1. AlGaN2 (P3m1, no. 156): SCAN (remark: doubtful: it includes the strain energy of another functional's geometry) formation enthalpy -1.09 eV per atom
2. Ru7Co (Im-3m, no. 229): PBEsol (remark: doubtful) formation enthalpy 0.63 eV per atom
3. YScInN3 (Cm): PBEsol formation enthalpy -1.23 eV per atom
4. In2Ga2NAs3 (Pm, no. 6): PBEsol formation enthalpy -0.10 eV per atom
5. NbWZrS6, two-dimensional (2D) nanosheet: PBE formation enthalpy -1.03 eV per atom
6. TaHfCN (P3m1, no. 156): PET-OMat-S (machine-learned potential) formation enthalpy -0.78 eV per atom
7. MnFe2CoNi12 (R-3m, no. 166): PBEsol formation enthalpy -0.06 eV per atom
8. stishovite (SiO2): PBE+D3(BJ) (remark: doubtful: it includes the strain energy of another functional's geometry) formation enthalpy -2.72 eV per atom; vs lab value: formation enthalpy -874.4 kJ/mol (stishovite, 298 K)
9. MoCrC2Se2 (P2/m, no. 10): PBE (remark: doubtful: it includes the strain energy of another functional's geometry) formation enthalpy 0.60 eV per atom
10. ZrSi (Fm-3m, no. 225): rSCAN (remark: doubtful: it includes the strain energy of another functional's geometry) formation enthalpy -0.78 eV per atom; vs lab value: ZrSi (phase not stated): formation enthalpy -35 kcal/mol (298 K)
11. CrNbVN3 (P-62c, no. 190): revPBE (remark: doubtful: it includes the strain energy of another functional's geometry) formation enthalpy -0.97 eV per atom
12. HfZrS4 (Pmmn, no. 59): LDA (remark: doubtful: it includes the strain energy of another functional's geometry) formation enthalpy -1.49 eV per atom
13. Fe3Ag2Co3Ga2 (P4mm, no. 99): PBE formation enthalpy 0.02 eV per atom
14. Sr2ZrTiO6 (Pmm2, no. 25): r2SCAN (remark: doubtful: it includes the strain energy of another functional's geometry) formation enthalpy -3.52 eV per atom
15. CSiO4 (P-3m1, no. 164): PBE formation enthalpy -1.31 eV per atom
16. In2PAs (P3m1, no. 156): r²SCAN+D3(BJ) formation enthalpy -0.36 eV per atom
17. Ba2CuTe3 (P-6, no. 174): PBEsol formation enthalpy -0.76 eV per atom
18. Al2PAs (R3m, no. 160): PBEsol (remark: doubtful: it includes the strain energy of another functional's geometry) formation enthalpy -0.49 eV per atom
19. Ag5CuSn2 (Pm): PBEsol formation enthalpy -0.02 eV per atom
20. LuNaSSe (I41md): LDA (remark: doubtful: it includes the strain energy of another functional's geometry) formation enthalpy -1.74 eV per atom
21. V4Si3Ge (Pmmm, no. 47): TPSS (remark: doubtful: it includes the strain energy of another functional's geometry) formation enthalpy -0.31 eV per atom
22. ZrGeSi2O8 (C2/m, no. 12): PBEsol formation enthalpy -2.59 eV per atom
23. Eu2Pt3Si5 (Ibam, no. 72): PBE+U formation enthalpy -0.84 eV per atom
24. SnSi2O6 (C2, no. 5): PBE (remark: doubtful: it includes the strain energy of another functional's geometry) formation enthalpy -2.22 eV per atom
25. Be2BiCl (P3m1, no. 156): LDA formation enthalpy 0.23 eV per atom
26. V2CGe MAX phase: MACE-MPA-0 (machine-learned potential) formation enthalpy -0.52 eV per atom
27. CaZnSi2O6 clinopyroxene: PBEsol formation enthalpy -2.69 eV per atom
28. Ru2CuAl6 (C2/m): optB86b-vdW (remark: doubtful: it includes the strain energy of another functional's geometry) formation enthalpy -0.46 eV per atom
29. YLuSc8Ga2N12 (C2/m): r2SCAN formation enthalpy -1.75 eV per atom
30. LaAs3O8 (Cm): MACE-MPA-0 (machine-learned potential) formation enthalpy -1.71 eV per atom
31. W3ReSe8 (Pmm2, no. 25): r2SCAN (remark: doubtful: it includes the strain energy of another functional's geometry) formation enthalpy -0.47 eV per atom
32. KSr2AsBr2 (P-6m2, no. 187): PBEsol formation enthalpy -1.62 eV per atom